TaGeAs in P4/nmm
functional: PBEsol
cell volume per atom: 17 A^3/atom